Relaxed structures from a DFT study of a C vacancy near the interface of Al2O3 on 4H-SiC(0001)

They can include metastable forms and reference structures, such as a clean host or a free molecule. Learned potentials proposed many of the starting structures, and made any amorphous part.

A periodic cell (Al50C74H4O81Si75, charge -4), relaxed in r2SCAN:
284
Lattice="11.0974 0 0 -0.4268 11.0892 0 0.2194 0.2714 24.2736" pbc="T T T"
C 8.195 0.768 0.146
C 10.35 3.097 0.238
C 7.321 3.714 0.242
C 4.287 4.424 0.177
C 6.493 6.639 0.21
C 0.47 8.195 0.194
C 5.604 9.59 0.247
C 0.048 0.102 0.324
C 5.188 1.479 0.301
C 3.475 7.503 0.32
C 8.694 8.888 0.302
C 2.65 10.33 0.267
C 2.234 2.304 0.362
C 1.315 5.24 0.426
C 9.476 5.966 0.451
Si 6.501 0.235 0.814
Si 8.629 2.497 0.803
Si 5.605 3.231 0.842
Si 4.75 6.172 0.793
Si 6.906 8.379 0.828
Si 3.486 0.949 0.886
Si 0.474 1.839 0.897
Si 7.741 5.429 0.904
Si 1.742 7.012 0.915
Si 0.937 9.898 0.869
Si 9.017 10.663 0.907
Si 2.653 4.026 1.02
Si 9.946 7.684 1.014
Si 3.927 9.19 0.998
Si 10.727 4.74 1.099
C 6.476 0.275 2.738
C 8.616 2.502 2.737
C 5.608 3.241 2.748
C 4.741 6.198 2.74
C 6.917 8.406 2.745
C 3.478 1.026 2.78
C 0.502 1.795 2.793
C 7.741 5.45 2.792
C 1.769 6.961 2.825
C 0.911 9.903 2.792
C 9.019 10.641 2.797
C 2.628 4.012 2.87
C 10.736 4.741 2.928
C 9.912 7.681 2.876
C 3.91 9.165 2.861
Si 1.77 0.537 3.413
Si 9.881 1.282 3.409
Si 6.901 2.004 3.368
Si 3.914 2.749 3.422
Si 9.01 4.218 3.446
Si 6.025 4.969 3.397
Si 8.178 7.181 3.426
Si 5.195 7.917 3.406
Si 10.312 9.422 3.447
Si 7.316 10.136 3.401
Si 4.344 10.892 3.423
Si 0.923 3.497 3.487
Si 3.043 5.752 3.51
Si 2.19 8.666 3.513
Si 0.105 6.475 3.569
C 1.764 0.556 5.305
C 9.877 1.284 5.31
C 6.895 2.008 5.279
C 3.916 2.743 5.308
C 9.01 4.219 5.326
C 6.042 4.966 5.29
C 8.154 7.191 5.312
C 5.182 7.921 5.307
C 10.303 9.422 5.332
C 7.311 10.14 5.301
C 4.342 10.901 5.306
C 0.92 3.5 5.357
C 3.055 5.718 5.397
C 0.07 6.461 5.443
C 2.189 8.683 5.396
Si 6.464 0.288 5.92
Si 3.477 1.028 5.923
Si 0.49 1.777 5.944
Si 8.586 2.504 5.933
Si 5.62 3.246 5.912
Si 2.645 3.998 5.947
Si 7.739 5.463 5.93
Si 4.755 6.19 5.939
Si 6.874 8.416 5.936
Si 3.89 9.17 5.932
Si 0.928 9.912 5.946
Si 9.019 10.643 5.931
Si 10.722 4.74 5.965
Si 9.868 7.682 5.952
Si 1.767 6.962 6.605
C 6.461 0.293 7.811
C 3.475 1.02 7.811
C 0.475 1.779 7.831
C 8.569 2.495 7.828
C 5.626 3.246 7.808
C 2.652 3.918 7.826
C 10.675 4.68 7.838
C 7.756 5.468 7.817
C 4.828 6.182 7.821
C 9.793 7.714 7.82
C 6.863 8.431 7.827
C 3.938 9.216 7.82
C 0.893 9.97 7.824
C 9.003 10.655 7.82
Si 1.337 5.201 8.313
Si 3.481 7.437 8.277
Si 0.466 8.177 8.293
Si 8.141 0.78 8.441
Si 5.181 1.524 8.419
Si 2.201 2.244 8.443
Si 10.275 2.987 8.443
Si 4.338 4.475 8.423
Si 9.452 5.976 8.44
Si 8.559 8.928 8.45
Si 2.615 10.397 8.433
Si 10.718 11.144 8.44
Si 7.321 3.763 8.452
Si 6.484 6.691 8.461
Si 5.603 9.664 8.463
C 8.115 0.771 10.346
C 5.175 1.541 10.3
C 10.268 2.971 10.332
C 4.331 4.472 10.325
C 1.331 5.2 10.305
C 9.456 5.991 10.321
C 3.434 7.428 10.258
C 0.491 8.144 10.277
C 8.566 8.932 10.334
C 2.608 10.415 10.345
C 10.718 11.11 10.331
C 2.195 2.262 10.362
C 7.323 3.785 10.383
C 6.472 6.692 10.359
C 5.586 9.644 10.381
Si 3.483 1.05 10.95
Si 0.474 1.751 10.91
Si 8.554 2.49 10.901
Si 5.617 3.258 10.918
Si 2.616 4 10.907
Si 10.705 4.722 10.92
Si 4.739 6.22 10.89
Si 1.751 6.907 10.89
Si 9.87 7.717 10.936
Si 3.862 9.138 10.911
Si 0.903 9.857 10.906
Si 8.993 10.646 10.917
Si 6.4 0.285 10.981
Si 7.793 5.531 11.04
Si 6.873 8.411 11.012
H 0.499 1.707 12.389
H 4.664 6.221 12.387
O 10.598 4.662 12.515
O 6.176 0.351 12.619
O 3.627 1.139 12.635
O 8.426 2.42 12.569
O 5.597 3.184 12.599
O 2.767 4.017 12.606
O 1.842 6.866 12.58
O 9.753 7.898 12.608
O 6.914 8.27 12.617
O 3.733 9.223 12.583
O 0.881 9.665 12.563
O 9.056 10.73 12.56
O 8.031 5.677 12.687
Al 3.992 2.898 13.547
Al 4.243 10.803 13.463
Al 9.332 4.155 13.64
Al 8.122 7.429 13.58
Al 2.023 8.491 13.616
Al 9.548 1.068 13.748
Al 6.888 2.348 13.749
Al 10.158 9.437 13.685
Al 2.546 5.444 13.877
O 10.298 2.651 14.152
O 10.48 11.139 14.401
O 7.946 1.03 14.621
O 5.101 1.954 14.65
O 7.713 3.775 14.574
O 8.708 8.885 14.646
O 2.725 10.159 14.57
O 3.906 4.394 14.72
O 2.884 7.103 14.689
O 0.483 8.777 14.754
Al 1.102 11.061 14.845
O 2.018 1.704 14.86
O 1.246 4.59 14.92
Al 0.696 2.84 15.044
O 9.727 5.271 15.042
O 5.173 10.429 15.101
O 7.563 6.834 15.258
Al 7.858 5.14 15.721
Al 6.662 11.187 15.803
Al 0.121 5.541 15.931
Al 3.846 9.629 16.055
Al 4.684 1.419 16.27
Al 8.098 8.394 16.271
Al 4.405 4.407 16.415
Al 2.878 7.203 16.453
O 10.999 2.456 16.645
O 1.003 6.91 16.594
Al 0.392 8.64 16.591
O 0.605 10.674 16.59
O 6.192 4.361 16.71
O 4.551 8.049 16.799
O 2.324 8.906 16.831
O 6.341 1.375 16.884
O 7.38 10.047 16.925
O 3.463 11.124 16.993
O 9.708 8.467 17.137
O 4.012 2.803 17.181
O 3.241 5.574 17.228
O 8.767 5.085 17.301
Al 0.262 0.962 17.492
O 0.262 4.783 17.584
Al 6.831 2.929 17.654
Al 9.95 3.629 17.704
O 7.199 7.521 17.806
O 8.505 2.58 17.926
Al 1.94 10.468 17.86
O 1.853 1.115 18.327
Al 1.812 5.276 18.342
Al 8.491 6.443 18.4
Al 5.404 7.827 18.39
O 10.106 0.285 18.477
O 0.612 9.006 18.589
Al 3.216 2.176 18.652
Al 7.179 10.332 18.736
Al 9.961 8.907 18.956
O 5.587 9.596 18.985
O 2.27 3.663 19.119
O 10.417 2.902 19.297
O 6.185 3.385 19.327
Al 9.175 1.51 19.403
O 9.765 7.157 19.395
O 2.615 10.054 19.411
O 4.55 1.157 19.546
O 5.484 6.27 19.499
O 7.391 0.857 19.55
O 1.639 6.483 19.637
O 3.767 7.937 19.615
Al 1.981 8.355 19.723
O 8.366 9.408 19.66
O 8.163 5.386 19.79
Al 4.235 10.403 19.838
Al 6.516 4.982 20.011
Al 0.824 3.187 20.071
Al 5.956 1.996 20.44
O 1.295 1.796 20.944
Al 9.377 6.228 20.942
Al 4.415 6.902 20.852
O 9.663 1.019 21.137
O 10.464 9.621 21.117
O 0.632 4.471 21.188
Al 0.332 0.302 21.549
O 4.368 2.677 21.517
Al 1.475 6.109 21.472
Al 8.598 9.208 21.478
O 3.401 5.61 21.593
O 1.752 8.351 21.554
O 4.351 10.259 21.615
O 8.221 7.397 21.653
O 7.229 2.283 21.803
O 6.468 5.068 21.824
O 10.861 6.823 21.788
O 5.668 7.818 21.76
Al 2.821 1.604 21.874
O 7.224 10.285 21.997
O 1.814 11.021 21.958
O 9.225 4.665 22.065
Al 8.356 0.861 22.385
Al 6.837 6.762 22.536
Al 0.045 8.466 22.482
Al 7.669 3.891 22.57
Al 3.899 4.148 22.599
Al 5.649 9.486 22.567
Al 2.801 9.697 22.625
Al 10.869 4.326 22.769
O 11.065 0.524 23.208
O 2.596 2.838 23.156
O 3.691 8.211 23.193
O 9.365 9.071 23.165
O 1.263 5.361 23.257
H 5.4 1.74 23.478
H 9.75 6.305 23.638

A periodic cell (Al50C74H4O81Si75, charge -4), relaxed in r2SCAN:
284
Lattice="11.0974 0 0 -0.4268 11.0892 0 0.2194 0.2714 24.2736" pbc="T T T"
C 8.211 0.781 0.143
C 10.364 3.104 0.234
C 7.34 3.724 0.242
C 4.308 4.426 0.158
C 6.521 6.649 0.194
C 0.486 8.207 0.164
C 5.631 9.6 0.228
C 2.67 10.339 0.242
C 0.058 0.117 0.296
C 5.208 1.487 0.293
C 2.247 2.305 0.336
C 3.5 7.51 0.281
C 8.711 8.903 0.292
C 1.332 5.243 0.395
C 9.496 5.977 0.44
Si 6.52 0.244 0.807
Si 8.645 2.508 0.803
Si 5.624 3.238 0.835
Si 4.78 6.179 0.757
Si 6.928 8.389 0.815
Si 0.947 9.918 0.824
Si 3.504 0.957 0.867
Si 0.49 1.847 0.885
Si 7.763 5.44 0.898
Si 1.761 7.02 0.857
Si 9.033 10.676 0.899
Si 2.668 4.022 0.983
Si 9.964 7.698 0.991
Si 3.955 9.201 0.959
Si 10.746 4.747 1.079
C 6.497 0.289 2.732
C 8.636 2.519 2.742
C 5.628 3.252 2.743
C 4.781 6.209 2.692
C 6.943 8.416 2.739
C 0.917 9.93 2.741
C 3.494 1.036 2.766
C 0.517 1.807 2.785
C 2.644 4.004 2.824
C 7.769 5.465 2.791
C 1.8 6.975 2.763
C 3.946 9.183 2.815
C 9.037 10.656 2.791
C 10.759 4.753 2.91
C 9.934 7.697 2.855
Si 1.786 0.551 3.399
Si 9.898 1.295 3.409
Si 6.921 2.017 3.37
Si 3.933 2.758 3.41
Si 6.052 4.98 3.388
Si 3.09 5.739 3.391
Si 8.207 7.194 3.427
Si 5.217 7.927 3.385
Si 2.216 8.713 3.393
Si 10.331 9.438 3.429
Si 7.333 10.148 3.397
Si 4.364 10.905 3.409
Si 0.943 3.508 3.471
Si 9.036 4.236 3.452
Si 0.129 6.489 3.5
C 3.102 5.705 5.249
C 1.778 0.561 5.299
C 9.892 1.296 5.311
C 6.915 2.023 5.282
C 3.928 2.763 5.303
C 0.939 3.51 5.346
C 9.055 4.252 5.344
C 6.065 4.982 5.283
C 8.209 7.205 5.324
C 5.2 7.928 5.287
C 2.213 8.733 5.252
C 10.322 9.438 5.319
C 7.324 10.15 5.296
C 4.351 10.913 5.292
C 0.152 6.493 5.398
Si 6.472 0.296 5.923
Si 3.49 1.04 5.927
Si 0.502 1.786 5.948
Si 8.608 2.525 5.943
Si 5.637 3.261 5.919
Si 2.652 4.006 5.942
Si 7.76 5.482 5.946
Si 4.771 6.201 5.941
Si 6.895 8.423 5.936
Si 3.906 9.181 5.931
Si 0.931 9.923 5.942
Si 9.027 10.655 5.934
Si 10.78 4.766 5.987
Si 1.941 7.009 5.998
Si 9.93 7.71 5.974
C 6.436 0.271 7.809
C 3.47 1.033 7.811
C 0.474 1.794 7.835
C 8.587 2.521 7.834
C 5.63 3.249 7.811
C 2.639 3.934 7.827
C 7.743 5.496 7.831
C 4.69 6.186 7.795
C 6.866 8.42 7.819
C 3.822 9.143 7.795
C 0.885 9.979 7.826
C 8.998 10.656 7.822
C 10.771 4.777 7.867
C 9.927 7.717 7.851
Si 2.857 7.282 8.227
Si 8.128 0.78 8.444
Si 5.175 1.526 8.42
Si 2.199 2.255 8.447
Si 4.325 4.484 8.421
Si 6.381 6.7 8.447
Si 5.524 9.606 8.443
Si 2.606 10.399 8.432
Si 10.709 11.155 8.446
Si 10.305 3.034 8.454
Si 7.317 3.78 8.46
Si 1.458 5.258 8.537
Si 9.468 6.007 8.475
Si 0.599 8.23 8.54
Si 8.584 8.919 8.46
C 8.091 0.773 10.346
C 5.157 1.542 10.299
C 10.246 2.985 10.341
C 4.298 4.466 10.332
C 6.412 6.698 10.344
C 3.344 7.413 10.319
C 8.533 8.934 10.345
C 10.695 11.125 10.341
C 2.18 2.262 10.37
C 7.302 3.793 10.389
C 9.431 6.007 10.357
C 5.533 9.634 10.362
C 2.576 10.418 10.355
C 1.292 5.164 10.465
C 0.43 8.191 10.464
Si 0.454 1.764 10.916
Si 8.528 2.494 10.907
Si 5.594 3.262 10.92
Si 4.672 6.228 10.889
Si 3.807 9.11 10.909
Si 8.968 10.65 10.923
Si 6.369 0.272 10.968
Si 3.469 1.045 10.956
Si 2.6 3.982 10.967
Si 10.659 4.717 10.982
Si 7.74 5.552 11.046
Si 1.706 6.907 11.008
Si 9.818 7.734 11.01
Si 6.818 8.414 10.999
Si 0.88 9.905 10.999
H 0.479 1.722 12.395
H 4.65 6.183 12.395
O 6.16 0.333 12.611
O 3.622 1.13 12.642
O 8.409 2.416 12.578
O 5.587 3.173 12.603
O 10.506 4.659 12.568
O 6.854 8.3 12.608
O 3.704 9.219 12.592
O 9.039 10.729 12.567
O 2.773 3.987 12.655
O 7.929 5.726 12.688
O 1.778 6.854 12.695
O 9.68 7.904 12.677
O 0.893 9.788 12.667
Al 4.234 10.782 13.462
Al 3.994 2.888 13.561
Al 8.033 7.436 13.59
Al 6.863 2.333 13.75
Al 9.305 4.098 13.698
Al 2.033 8.494 13.666
Al 10.083 9.431 13.743
Al 9.518 1.049 13.766
Al 2.551 5.441 13.918
O 10.283 2.618 14.176
O 10.404 11.114 14.468
O 7.918 1.025 14.624
O 7.687 3.763 14.588
O 2.726 10.125 14.602
O 5.098 1.944 14.658
O 3.909 4.387 14.745
O 2.916 7.103 14.728
O 8.615 8.909 14.671
O 1.981 1.649 14.848
O 0.455 8.773 14.779
Al 1.061 11 14.8
O 1.243 4.567 14.94
Al 0.692 2.813 15.051
O 9.71 5.225 15.087
O 5.169 10.42 15.107
O 7.543 6.821 15.281
Al 7.838 5.129 15.742
Al 6.655 11.172 15.81
Al 0.117 5.525 15.943
Al 3.847 9.616 16.066
Al 4.682 1.405 16.274
Al 8.07 8.387 16.297
Al 4.406 4.401 16.432
Al 2.89 7.197 16.481
O 1.005 6.895 16.605
Al 0.39 8.628 16.613
O 0.608 10.65 16.589
O 11.001 2.453 16.657
O 6.19 4.355 16.724
O 4.561 8.047 16.819
O 6.336 1.365 16.893
O 2.328 8.89 16.859
O 7.368 10.046 16.948
O 3.472 11.111 17.009
O 9.696 8.456 17.141
O 4.009 2.792 17.181
O 3.246 5.568 17.248
O 8.742 5.071 17.328
Al 0.259 0.94 17.469
O 0.249 4.781 17.602
Al 6.831 2.918 17.655
Al 9.94 3.623 17.704
O 7.195 7.52 17.827
O 8.505 2.559 17.913
Al 1.941 10.467 17.853
O 1.847 1.111 18.315
Al 1.805 5.276 18.34
Al 8.491 6.442 18.41
Al 5.405 7.827 18.405
O 10.11 0.276 18.474
Al 3.206 2.171 18.644
O 0.605 8.995 18.593
Al 7.172 10.334 18.747
Al 9.954 8.91 18.951
O 5.586 9.596 18.999
O 2.267 3.661 19.112
O 10.397 2.906 19.304
O 6.194 3.383 19.329
Al 9.176 1.505 19.393
O 9.768 7.159 19.398
O 2.606 10.058 19.414
O 4.541 1.162 19.548
O 5.48 6.267 19.507
O 7.386 0.86 19.558
O 1.643 6.484 19.637
O 3.768 7.942 19.624
Al 1.981 8.357 19.718
O 8.365 9.41 19.664
O 8.163 5.396 19.808
Al 4.229 10.41 19.827
Al 6.517 4.98 20.011
Al 0.817 3.183 20.05
Al 5.963 1.993 20.439
O 1.305 1.796 20.921
Al 9.389 6.233 20.942
Al 4.419 6.91 20.859
O 9.668 1.019 21.125
O 10.472 9.63 21.109
O 0.629 4.465 21.172
Al 0.337 0.31 21.534
O 4.388 2.678 21.512
Al 1.478 6.093 21.458
O 1.761 8.369 21.549
Al 8.609 9.22 21.475
O 3.407 5.612 21.593
O 4.359 10.275 21.605
O 8.246 7.408 21.66
O 5.692 7.825 21.744
O 7.239 2.289 21.805
O 6.472 5.071 21.827
O 10.877 6.828 21.78
Al 2.831 1.607 21.85
O 7.234 10.297 21.991
O 1.813 11.03 21.955
O 9.233 4.67 22.067
Al 8.369 0.871 22.379
Al 6.857 6.769 22.521
Al 0.062 8.474 22.458
Al 5.661 9.494 22.548
Al 7.677 3.897 22.567
Al 3.921 4.146 22.581
Al 2.812 9.707 22.597
Al 10.875 4.311 22.754
O 2.604 2.84 23.131
O 11.062 0.576 23.189
O 1.266 5.349 23.235
O 3.725 8.229 23.157
O 9.382 9.1 23.157
H 5.422 1.75 23.471
H 9.767 6.31 23.627

A periodic cell (Al50C74H4O81Si75, charge -4), relaxed in r2SCAN:
284
Lattice="11.0974 0 0 -0.4268 11.0892 0 0.2194 0.2714 24.2736" pbc="T T T"
C 8.18 0.783 0.14
C 10.332 3.099 0.214
C 7.306 3.728 0.24
C 4.275 4.438 0.171
C 6.481 6.656 0.2
C 0.455 8.215 0.158
C 5.6 9.611 0.227
C 2.641 10.352 0.246
C 0.03 0.12 0.296
C 5.177 1.498 0.301
C 3.468 7.522 0.289
C 8.677 8.911 0.277
C 2.22 2.317 0.352
C 1.299 5.248 0.394
C 9.456 5.979 0.427
Si 6.49 0.252 0.808
Si 8.613 2.509 0.796
Si 5.591 3.249 0.843
Si 4.74 6.189 0.772
Si 6.893 8.399 0.811
Si 0.92 9.923 0.825
Si 3.476 0.967 0.879
Si 0.459 1.851 0.883
Si 7.723 5.444 0.897
Si 1.727 7.027 0.854
Si 9.003 10.68 0.896
Si 2.637 4.039 1.001
Si 9.924 7.706 0.969
Si 3.926 9.213 0.962
Si 10.706 4.742 1.056
C 6.465 0.297 2.737
C 8.599 2.517 2.735
C 4.728 6.224 2.722
C 6.905 8.427 2.733
C 0.89 9.935 2.741
C 3.466 1.05 2.777
C 0.487 1.811 2.781
C 5.59 3.266 2.755
C 7.72 5.468 2.788
C 1.748 6.985 2.76
C 9.882 7.708 2.823
C 3.915 9.195 2.818
C 9.008 10.659 2.786
C 2.608 4.032 2.852
C 10.71 4.736 2.878
Si 1.757 0.557 3.4
Si 9.868 1.298 3.405
Si 6.885 2.026 3.371
Si 3.894 2.776 3.426
Si 8.989 4.234 3.437
Si 6.002 4.996 3.401
Si 3.026 5.778 3.439
Si 0.052 6.478 3.444
Si 8.162 7.201 3.413
Si 5.186 7.943 3.391
Si 2.188 8.718 3.394
Si 10.303 9.437 3.422
Si 7.306 10.156 3.397
Si 4.333 10.916 3.417
Si 0.903 3.513 3.47
C 1.759 0.566 5.292
C 9.868 1.295 5.307
C 6.873 2.037 5.285
C 3.881 2.797 5.322
C 0.899 3.512 5.346
C 8.989 4.24 5.324
C 5.993 5.009 5.306
C 0.018 6.454 5.286
C 8.15 7.206 5.3
C 5.177 7.951 5.3
C 2.199 8.733 5.253
C 10.309 9.425 5.309
C 7.308 10.158 5.298
C 4.327 10.926 5.309
C 2.996 5.788 5.351
Si 6.461 0.307 5.926
Si 3.461 1.062 5.933
Si 0.485 1.777 5.946
Si 8.575 2.516 5.938
Si 5.594 3.28 5.931
Si 7.712 5.488 5.938
Si 9.871 7.686 5.947
Si 6.883 8.433 5.942
Si 3.897 9.19 5.936
Si 0.93 9.918 5.944
Si 9.027 10.644 5.928
Si 2.593 4.051 5.966
Si 10.707 4.742 5.958
Si 4.709 6.251 5.965
Si 1.664 7.069 5.998
C 6.476 0.308 7.812
C 3.476 1.072 7.818
C 0.494 1.738 7.831
C 8.567 2.494 7.828
C 5.597 3.286 7.824
C 10.668 4.666 7.837
C 7.712 5.479 7.822
C 9.94 7.636 7.794
C 6.915 8.429 7.833
C 3.963 9.228 7.834
C 0.989 9.845 7.797
C 9.045 10.627 7.811
C 2.578 4.062 7.853
C 4.693 6.262 7.855
Si 0.951 7.728 8.249
Si 8.173 0.763 8.44
Si 5.188 1.547 8.428
Si 10.286 2.96 8.44
Si 9.448 5.969 8.44
Si 8.678 8.872 8.435
Si 2.635 10.411 8.44
Si -0.306 11.04 8.426
Si 2.189 2.3 8.451
Si 7.309 3.77 8.463
Si 4.296 4.529 8.464
Si 1.224 5.309 8.54
Si 6.439 6.715 8.473
Si 3.381 7.554 8.547
Si 5.643 9.672 8.471
C 8.155 0.757 10.342
C 5.197 1.54 10.307
C 10.291 2.95 10.331
C 9.479 5.965 10.328
C 8.624 8.902 10.322
C -0.329 11.067 10.322
C 2.216 2.256 10.365
C 7.336 3.777 10.393
C 4.335 4.481 10.367
C 6.492 6.69 10.365
C 0.56 8.087 10.35
C 5.631 9.657 10.396
C 2.649 10.399 10.361
C 1.335 5.153 10.463
C 3.519 7.439 10.474
Si 3.502 1.037 10.949
Si 0.497 1.716 10.898
Si 8.579 2.478 10.898
Si 5.627 3.257 10.936
Si 9.936 7.687 10.943
Si 0.95 9.802 10.925
Si 9.04 10.618 10.904
Si 6.441 0.3 10.987
Si 2.629 3.972 10.975
Si 10.704 4.691 10.977
Si 7.813 5.529 11.046
Si 4.802 6.208 10.999
Si 1.786 6.886 11.013
Si 6.92 8.41 11.005
Si 3.924 9.162 11.002
H 0.515 1.674 12.379
H 4.812 6.107 12.494
O 9.093 10.705 12.55
O 6.234 0.435 12.639
O 3.637 1.146 12.632
O 8.453 2.403 12.569
O 5.609 3.17 12.618
O 10.543 4.622 12.56
O 9.77 7.869 12.623
O 6.946 8.286 12.61
O 0.926 9.652 12.603
O 2.792 3.985 12.663
O 8.003 5.687 12.691
O 1.876 6.821 12.699
O 3.815 9.31 12.656
Al 4.28 10.886 13.515
Al 4.004 2.883 13.568
Al 8.133 7.413 13.574
Al 6.906 2.267 13.701
Al 9.321 4.071 13.68
Al 2.039 8.484 13.687
Al 10.189 9.392 13.694
Al 9.58 1.014 13.756
Al 2.581 5.443 13.929
O 10.319 2.595 14.17
O 10.504 11.093 14.412
O 7.977 0.992 14.625
O 5.067 1.856 14.636
O 7.704 3.723 14.581
O 8.72 8.872 14.65
O 2.726 10.162 14.62
O 3.935 4.375 14.754
O 2.941 7.108 14.75
O 0.491 8.711 14.785
O 2.031 1.704 14.877
O 1.266 4.583 14.949
Al 1.122 11.069 14.857
Al 0.709 2.836 15.059
O 9.733 5.199 15.077
O 5.199 10.412 15.125
O 7.588 6.812 15.262
Al 7.858 5.11 15.721
Al 6.684 11.174 15.815
Al 0.128 5.529 15.947
Al 3.862 9.618 16.068
Al 4.692 1.401 16.29
Al 8.112 8.378 16.27
Al 4.421 4.406 16.444
Al 2.911 7.2 16.501
O 1.032 6.88 16.644
Al 0.409 8.617 16.617
O 0.618 10.665 16.598
O 11.01 2.449 16.657
O 6.205 4.355 16.718
O 4.573 8.051 16.824
O 6.354 1.372 16.881
O 2.338 8.895 16.865
O 7.399 10.038 16.937
O 3.485 11.108 17.024
O 9.718 8.448 17.143
O 4.029 2.794 17.191
O 8.754 5.067 17.317
O 3.266 5.568 17.259
Al 0.269 0.951 17.494
O 0.252 4.774 17.601
Al 6.841 2.923 17.653
Al 9.945 3.62 17.699
O 7.206 7.517 17.811
O 8.511 2.558 17.914
Al 1.95 10.468 17.866
O 1.86 1.117 18.329
Al 1.804 5.292 18.334
Al 8.497 6.438 18.399
Al 5.425 7.828 18.399
O 10.116 0.272 18.484
O 0.612 9.001 18.596
Al 3.217 2.183 18.655
Al 7.18 10.332 18.737
Al 9.961 8.91 18.958
O 5.592 9.597 18.993
O 2.271 3.671 19.111
O 10.406 2.896 19.295
O 6.194 3.385 19.325
Al 9.175 1.505 19.393
O 9.765 7.158 19.398
O 2.607 10.063 19.427
O 7.389 0.858 19.548
O 4.551 1.163 19.547
O 5.48 6.271 19.501
O 1.639 6.491 19.64
O 3.765 7.947 19.619
Al 1.981 8.362 19.723
O 8.361 9.404 19.658
O 8.159 5.394 19.797
Al 4.234 10.409 19.827
Al 0.82 3.192 20.045
Al 6.514 4.984 20.007
Al 5.96 1.994 20.434
Al 4.41 6.908 20.848
O 1.289 1.809 20.934
Al 9.375 6.234 20.94
O 9.653 1.022 21.127
O 10.459 9.631 21.1
O 0.612 4.475 21.161
Al 0.321 0.315 21.533
O 4.361 2.686 21.512
Al 1.462 6.101 21.457
Al 8.588 9.219 21.468
O 3.394 5.619 21.593
O 1.748 8.372 21.55
O 4.343 10.278 21.606
O 8.224 7.404 21.658
O 5.671 7.827 21.744
O 7.221 2.288 21.803
O 6.457 5.074 21.822
O 10.861 6.832 21.782
Al 2.812 1.613 21.864
O 7.212 10.296 21.984
O 1.793 11.036 21.956
O 9.215 4.667 22.061
Al 8.351 0.867 22.377
Al 6.833 6.77 22.525
Al 0.045 8.48 22.452
Al 7.658 3.897 22.566
Al 3.896 4.154 22.588
Al 5.64 9.496 22.55
Al 2.794 9.714 22.597
Al 10.858 4.304 22.74
O 2.589 2.845 23.148
O 9.354 9.109 23.144
O 11.036 0.568 23.188
O 1.251 5.342 23.23
O 3.708 8.24 23.166
H 5.391 1.764 23.479
H 9.713 6.305 23.614
